| Compound | Symmetry | Case | Method | Remark | Result |
|---|---|---|---|---|---|
| alpha-quartz silica | P3_221, No. 154 | fluorine at an interstitial site, total magnetic moment 0 μB for q = +1 and 1 μB for q = 0, metastable configuration at q = +1 | HSE06 | the same atoms are lower as another defect; one vibration describes it poorly; from an extrapolated curve; such barriers missed their lab check, and real ones can be far lower | Marcus capture barrier (electron capture at charge +1) 0.37 eV; classical capture barrier from the configuration-coordinate curves (hole capture at charge 0) 0.73 eV; Marcus capture barrier (hole capture at charge 0) 0.80 eV |
| amorphous In-Zn oxide (In:Zn = 1:2) | - | O atom (bonded to 1 In and 3 Zn; 3.79 Å from the defect) at interstitial H (charge -1; as a hydroxyl; nearest metals Zn at 2.3 Å, Zn at 2.5 Å, In at 2.6 Å, In at 2.6 Å and In at 2.8 Å) | r²SCAN | such values missed their lab check; a learned potential made the glass; it may ionize in a larger cell; metals trap two of the electrons, and in HSE06 such forms are almost never as stable as charge +1; includes a lasting rearrangement of the glass | quadrupole coupling C_Q of ¹⁷O 1.31 MHz; field-gradient asymmetry η 0.86 |
| bulk solid ZrF4 | C2/c | etch reaction ZrF4(s) + en(g) → ZrF4(en)(g) (en = ethylenediamine) | ωB97M-V//r2SCAN+rVV10 | only r2SCAN+rVV10 has a lab check's verdict | overall reaction energy per atom removed 0.71 eV |
| amorphous Ga-Zn-O with Ga:Zn = 2:1 | - | O vacancy with one H 3.6 Å away (charge 0; as H on metal; the missing O was bonded to 2 Ga and 1 Zn; the metals nearest to the vacant site are Ga at 1.6 Å, Ga at 1.8 Å, Zn at 2.1 Å, Ga at 3.2 Å and Ga at 3.3 Å) | HSE06 on r2SCAN geometries | not checked against measurements; a learned potential made the glass; this form is never the stable one in HSE06 | standard deviation of the whole ESR pattern from In, Ga and H hyperfine splittings 53.4 mT; standard deviation of the whole ESR pattern from In, Ga and H hyperfine splittings (without the nucleus that adds most) 32.3 mT; participation ratio of the spin (as a share of a cell of about 170 atoms) 0.043 |
| Ga3AlP4 | P-43m, No. 215 | hafnium on the gallium site, ordered structure, atoms exchanged with the bulk elements | rev-vdW-DF2 with HSE06 band edges | not checked against measurements | formation energy with Fermi level in mid gap 0.78 eV; most stable charge with Fermi level in mid gap 1 e |
| As dangling bond backed by two Ga and one As, near the Al2O3/As-terminated GaAs(001) interface | - | 1.6 Å into the GaAs from interface 2, the lower As-terminated (001) face of GaAs against Al2O3, total charge 0, reaction: among the atoms of As-H + HF, a step that breaks As-H, As-H, Ga-As and Al-F and forms As-As, As-H, Ga-H, Al-F, O-Al and Al-F | HSE06 | one path at one site in one model; an end point may not be fully relaxed; not checked against measurements | reaction energy (final less initial state) 0.53 eV |
| silicon | - | tellurium substitutional paired with a carbon substitutional, N↑ − N↓ equivalent to 1 μB at q = +1 and 0 μB at q = 0 | DD-r2SCAN | - | transition level above valence band (+1/0) 0.53 eV; transition level below conduction band (+1/0) 0.62 eV |
| beta-gallium(III) oxide | C2/m, No. 12 | oxygen monovacancy paired with zinc on the gallium site, charge 0, spin 1/2, on the O site with 3 Ga at a mean 1.91 Å and the Ga site with 6 O at a mean 2.00 Å, about C1 symmetry, nucleus: O with 3 Ga at 1.88 to 2.03 Å and 1 Zn at 2.16 Å, 4.27 Å from the atom with the most spin | HSE06 | this charge is never the stable one | net p spin on the atom (in its PAW sphere) 0.008 electrons |
| surface reaction Mo(acac)2(ads) → Mo(acac)(ads) + acac(ads) on Mo(111) | - | acac: acetylacetonate | r2SCAN+rVV10//rev-vdW-DF2 | this method puts whole depositions too far uphill | reaction energy (each species adsorbed separately) -0.22 eV |
| splitting of Al(C2H5)3* into Al(C2H5)2* and C2H5* on the aluminum-terminated (110) face of Al3Ti already carrying 7.1 adsorbed bromine atoms per square nanometer | - | simulation cell of 1.4 nm² in the surface plane | RPBE//rev-vdW-DF2 | the layer has a lower arrangement that the search missed; the surface itself rearranges; the search may have missed a lower arrangement of the layer; may include a further rebuilding of the surface; only an estimate, as no saddle converged | energy of the transition state relative to the gas-phase reactant 2.60 eV |
| hexagonal lanthana | P-3m1, No. 164 | chromium on the lanthanum site, charge -2, spin 5/2, about C1 symmetry, nucleus: O with 3 La at 2.35 to 2.36 Å and 1 Cr at 2.63 Å, 2.63 Å from the atom with the most spin | HSE06 | this charge is never the stable one; the ground state is unsure | principal ¹⁷O hyperfine value (smallest in size) -4.14 MHz; principal ¹⁷O hyperfine value (middle in size) -4.54 MHz; principal ¹⁷O hyperfine value (largest in size) -5.27 MHz; core-polarization part of the isotropic ¹⁷O hyperfine coupling 0.14 MHz |
| the reaction SiCl2F* → SiClF* + Cl* on Co/Si-terminated CoSi2(110) | - | - | optB88-vdW//rev-vdW-DF2 | the same calculation in rev-vdW-DF2 missed its lab check | activation barrier from the adsorbed reactant 0.17 eV |
| amorphous GeSe2 | - | one HF molecule, at one cell's lowest site, centred 2.86 Å from the nearest atom of the undisturbed glass, closest contact H to Se 2.14 Å, at rest | r2SCAN+rVV10 | a learned potential made the glass | harmonic wavenumber of the guest with the glass held still (highest mode) 3080 cm-1; harmonic wavenumber of the guest with the glass held still (2nd highest mode) 710 cm-1; harmonic wavenumber of the guest with the glass held still (3rd highest mode) 640 cm-1; harmonic wavenumber of the guest with the glass held still (4th highest mode) 210 cm-1; harmonic wavenumber of the guest with the glass held still (5th highest mode) 130 cm-1; harmonic wavenumber of the guest with the glass held still (6th highest mode) 70 cm-1 |
| amorphous InGaZnO4 (cooled at 3 K/ps) | - | O atom (neighbours Zn at 1.90 Å (which has 4 O), Zn at 1.91 Å (4 O), In at 2.09 Å (4 O); 2.4 Å from the defect) at an O vacancy with one H 4.1 Å away (charge 0; as H on metal; the missing O was bonded to 1 In, 1 Ga and 1 Zn; the metals nearest to the vacant site are In at 2.2 Å, Zn at 2.3 Å, In at 2.5 Å, Zn at 2.5 Å and Zn at 3.2 Å) | LAK on r2SCAN geometries | a learned potential made the glass; the structure isn't a minimum in HSE06; it may ionize in a larger cell; this form is never the stable one in HSE06 | net s spin on the atom (in its PAW sphere) 0.006 electrons; net p spin on the atom (in its PAW sphere) 0.036 electrons |
| gaseous GeF(hmds) | - | name: (bis(trimethylsilyl)amido)fluorogermanium | binary-encounter-Bethe (BEB) theory on Hartree-Fock orbitals with an ωB97M-V threshold | not checked against measurements | total electron-impact ionization cross section at 10 eV 0.121 Å²; total electron-impact ionization cross section at 12 eV 0.792 Å²; total electron-impact ionization cross section at 15 eV 2.99 Å²; total electron-impact ionization cross section at 20 eV 9.51 Å²; total electron-impact ionization cross section at 30 eV 19.0 Å²; total electron-impact ionization cross section at 50 eV 26.9 Å² |
| monoclinic ZrO2 | P21/c | Al on Zr's site next to Ta on Zr's site, charge -1, spin 1/2, about C1 symmetry, nucleus: Al with 6 O at 1.86 to 2.12 Å, part of the defect, 3.77 Å from the atom with the most spin | PBEsol on HSE06 geometries | - | quadrupole coupling eQVzz/h of ²⁷Al -3.15 MHz; net spin on the atom (in its Voronoi cell) 0.001 electrons |
| 4H-silicon carbide | - | vanadium on the silicon site paired with phosphorus on the silicon site, 4H polytype, charge 0, spin 1, on the quasi-cubic site of Si and the quasi-cubic site of Si, about C1 symmetry, nucleus: Si with 4 C at 1.84 to 1.90 Å, 3.09 Å from the atom with the most spin | PBEsol on HSE06 geometries | the isotropic part lacks core polarization | isotropic ²⁹Si hyperfine coupling a -24.9 MHz; axial ²⁹Si hyperfine coupling b (A∥ = a + 2b) -0.85 MHz |
| bond-breaking step NH3* → NH2* + hydrogen adatom on rhodium (111) with a preadsorbed PF3 density of 3.0 nm⁻² | - | simulation cell of 1.01 nm² in the surface plane | harmonic transition-state theory on rev-vdW-DF2 | this method missed its lab check on clean surfaces' barriers; any barrier to entering the layer is left out | log10 of the reaction probability per collision from the gas (300 °C, if the layer doesn't block it) -3.9 |
| (30-31)/[1-210] STGB of close-packed hexagonal Ru | - | tension along z (GB normal) at 0 K, εxx = εyy = 0, 60-site bicrystal, min. width 2.7 Å, inter-GB distance 12 Å, ENCUT = 450 eV, εzz referred to the pure bicrystal length, σzz > 0 for tension | r²SCAN | a lower structure of the boundary may exist; the cell's two boundaries interact | normal stress (at 14.25% strain) 30.6 GPa |
| luzonite Ga3AlAs4 | - | manganese on the gallium site, atomically ordered alloy | r²SCAN | - | distance from the Mn atom to its nearest neighbour, As (charge 0) 2.46 Å; displacement of the Mn atom from the lattice site (charge 0) 0.01 Å; distance from the Mn atom to its nearest neighbour, As (charge -1) 2.50 Å; displacement of the Mn atom from the lattice site (charge -1) 0.01 Å |
| an O vacancy with added Cl near the interface of orthorhombic HfO2(100) on amorphous SiO2 | - | 0.3 Å into the orthorhombic HfO2 from interface 1 | HSE06 | one site in one model; includes a wider rearrangement of the stack; not checked against measurements | binding energy (positive if bound) relative to a free Cl atom (charge +2 before and after) -0.03 eV; binding energy (positive if bound) relative to a free Cl atom (charge +1 before and after) 3.94 eV; binding energy (positive if bound) relative to a free Cl atom (charge 0 before and after) 1.60 eV; binding energy (positive if bound) relative to a free Cl atom (charge -1 before and after) 3.05 eV; binding energy (positive if bound) relative to a free Cl atom (Fermi level at mid-gap of orthorhombic HfO2) 2.28 eV; binding energy (positive if bound) relative to a free Cl atom (Fermi level at the CBM of orthorhombic HfO2) 2.15 eV |
| Zr transport along the coincidence interface of Rh(111) with SiO2(0001) (α-quartz, O-terminated) | - | 13:4 supercell match, relative rotation 13.9°, with the strain (-1.5% and -1.5%) applied to SiO2 | RPBE | the same calculation in r2SCAN missed its lab check; an idealized interface; metastable, as the host can rebuild around the defect | energy of the pair of substitutional Zr and a vacancy on Rh sites above the most stable state of Zr there 1.05 eV; energy of the Zr interstitial or interstitialcy above the most stable state of Zr there 1.30 eV |
| amorphous In-Ga-Zn oxide (In:Ga:Zn = 1:4:1) | - | Ga atom (with a share of the trapped electrons; neighbours O at 1.90, 1.93 and 1.96 Å; nearest metal Ga at 2.42 Å; 1.24 Å from the defect) at an O vacancy (charge 0; the missing O was bonded to 3 Ga; nearest metals Ga at 1.2 Å, Ga at 1.7 Å, Ga at 3.0 Å, Zn at 3.1 Å and Ga at 3.5 Å) | LAK ΔSCF on r2SCAN geometries | not checked against measurements; a learned potential made the glass | core-level Ga 2p binding-energy shift (relative to its element's mean in the defect-free film) -0.36 eV |
| alpha-aluminum oxide | - | hydrogen at an interstitial site paired with silicon on the aluminum site, total magnetic moment 1 μB for q = -1 and 0 μB for q = -2, metastable configuration at q = -2 | DD-r2SCAN | such values missed their lab check | relaxation energy (charge -1, from the geometry of charge -2) 1.88 eV; Huang Rhys factor (charge -1, from the geometry of charge -2) 25; effective phonon energy (charge -1, along the -1/-2 configuration coordinate) 69 meV; relaxation energy (charge -2, from the geometry of charge -1) 1.91 eV; Huang Rhys factor (charge -2, from the geometry of charge -1) 26; effective phonon energy (charge -2, along the -1/-2 configuration coordinate) 67 meV |